Calculated properties

Crystal & Symmetry & Theory & Result \\
\hline
InGeAsSe & P-3m1 & r2SCAN+rVV10 & formation energy with respect to competing phases 46 meV per atom \\
La8Ru3I4 & R-3m & r2SCAN+rVV10 & formation energy with respect to competing phases -3 meV per atom; total DOS at the Fermi energy 0.53 per eV per atom \\